## Ti3SiC (space group Cmcm)
DFT (r2SCAN) results
optical reflectivity R at 450 nm: 47 %
optical reflectivity R at 550 nm: 45 %
optical reflectivity R at 633 nm: 47 %
optical reflectivity R at 650 nm: 48 %

## Sc4NCl6 (space group Pbam)
DFT (r2SCAN) results
optical reflectivity R at 450 nm: 13 %
optical reflectivity R at 550 nm: 37 %
optical reflectivity R at 633 nm: 29 %
optical reflectivity R at 650 nm: 28 %

## Nb6RhSb (space group Pm-3)
DFT (r2SCAN) results
optical reflectivity R at 450 nm: 61 %
optical reflectivity R at 550 nm: 65 %
optical reflectivity R at 633 nm: 69 %
optical reflectivity R at 650 nm: 69 %

## AlTiIr2 (space group I4/mmm)
DFT (r2SCAN) results
optical reflectivity R at 450 nm: 55 %
optical reflectivity R at 550 nm: 49 %
optical reflectivity R at 633 nm: 46 %
optical reflectivity R at 650 nm: 46 %

## Hf2Pd2Au (space group Cmcm)
DFT (r2SCAN) results
optical reflectivity R at 450 nm: 36 %
optical reflectivity R at 550 nm: 39 %
optical reflectivity R at 633 nm: 41 %
optical reflectivity R at 650 nm: 40 %

## CaInBi4 (space group Cmcm)
r2SCAN+rVV10 results
optical reflectivity R at 450 nm: 67 %
optical reflectivity R at 550 nm: 76 %
optical reflectivity R at 633 nm: 78 %
optical reflectivity R at 650 nm: 79 %

## Rh2Ni2Y3Si4 (space group Immm)
DFT (r2SCAN) results
optical reflectivity R at 450 nm: 40 %
optical reflectivity R at 550 nm: 47 %
optical reflectivity R at 633 nm: 50 %
optical reflectivity R at 650 nm: 51 %

## ZrMg6Y (space group P-6m2)
DFT (r2SCAN) results
optical reflectivity R at 450 nm: 58 %
optical reflectivity R at 550 nm: 59 %
optical reflectivity R at 633 nm: 62 %
optical reflectivity R at 650 nm: 62 %

## In2Te3 (space group C2/m)
r2SCAN+rVV10 results
optical reflectivity R at 450 nm: 45 %
optical reflectivity R at 550 nm: 42 %
optical reflectivity R at 633 nm: 39 %
optical reflectivity R at 650 nm: 39 %

## Sc2Zr3Si4 (space group P21/c)
DFT (r2SCAN) results
optical reflectivity R at 450 nm: 44 %
optical reflectivity R at 550 nm: 45 %
optical reflectivity R at 633 nm: 47 %
optical reflectivity R at 650 nm: 47 %

## InAg4Ca3 (space group P4/mmm)
DFT (r2SCAN) results
optical reflectivity R at 450 nm: 68 %
optical reflectivity R at 550 nm: 70 %
optical reflectivity R at 633 nm: 71 %
optical reflectivity R at 650 nm: 73 %

## ordered MnCo2Ga0.5Al0.5 (space group P4/mmm)
DFT (r2SCAN) results
optical reflectivity R at 450 nm: 56 %
optical reflectivity R at 550 nm: 48 %
optical reflectivity R at 633 nm: 45 %
optical reflectivity R at 650 nm: 45 %

## MnCaN3 (space group Cmcm)
DFT (r2SCAN) results
optical reflectivity R at 450 nm: 38 %
optical reflectivity R at 550 nm: 51 %
optical reflectivity R at 633 nm: 46 %
optical reflectivity R at 650 nm: 44 %

## CuScSi (space group Pnma)
DFT (r2SCAN) results
optical reflectivity R at 450 nm: 45 %
optical reflectivity R at 550 nm: 50 %
optical reflectivity R at 633 nm: 51 %
optical reflectivity R at 650 nm: 52 %

## Ag4GeP10 (space group R3m)
DFT (r2SCAN) results
optical reflectivity R at 450 nm: 37 %
optical reflectivity R at 550 nm: 37 %
optical reflectivity R at 633 nm: 36 %
optical reflectivity R at 650 nm: 36 %

## Bi5TiLa3 (space group P63/mcm)
r2SCAN+rVV10 results
optical reflectivity R at 450 nm: 53 %
optical reflectivity R at 550 nm: 49 %
optical reflectivity R at 633 nm: 51 %
optical reflectivity R at 650 nm: 52 %

## NiPtAl (space group I4mm)
DFT (r2SCAN) results
optical reflectivity R at 450 nm: 43 %
optical reflectivity R at 550 nm: 47 %
optical reflectivity R at 633 nm: 54 %
optical reflectivity R at 650 nm: 55 %

## Sn2PtPd5 (space group Pbam)
DFT (r2SCAN) results
optical reflectivity R at 450 nm: 63 %
optical reflectivity R at 550 nm: 67 %
optical reflectivity R at 633 nm: 67 %
optical reflectivity R at 650 nm: 66 %

## CuIrMg (space group Imma)
DFT (r2SCAN) results
optical reflectivity R at 450 nm: 55 %
optical reflectivity R at 550 nm: 54 %
optical reflectivity R at 633 nm: 58 %
optical reflectivity R at 650 nm: 59 %

## GaIn2Pd2Ba (space group P4/mmm)
DFT (r2SCAN) results
optical reflectivity R at 450 nm: 52 %
optical reflectivity R at 550 nm: 60 %
optical reflectivity R at 633 nm: 59 %
optical reflectivity R at 650 nm: 58 %

## Ga2MgSr (space group Pnma)
DFT (r2SCAN) results
optical reflectivity R at 450 nm: 52 %
optical reflectivity R at 550 nm: 47 %
optical reflectivity R at 633 nm: 48 %
optical reflectivity R at 650 nm: 48 %

## RhNiB (space group Fdd2)
DFT (r2SCAN) results
optical reflectivity R at 450 nm: 43 %
optical reflectivity R at 550 nm: 49 %
optical reflectivity R at 633 nm: 54 %
optical reflectivity R at 650 nm: 55 %

## In5CuY3 (space group P-62m)
DFT (r2SCAN) results
optical reflectivity R at 450 nm: 52 %
optical reflectivity R at 550 nm: 49 %
optical reflectivity R at 633 nm: 49 %
optical reflectivity R at 650 nm: 50 %

## Ni8YCaC2 (space group P6/mmm)
DFT (r2SCAN) results
optical reflectivity R at 450 nm: 53 %
optical reflectivity R at 550 nm: 56 %
optical reflectivity R at 633 nm: 57 %
optical reflectivity R at 650 nm: 57 %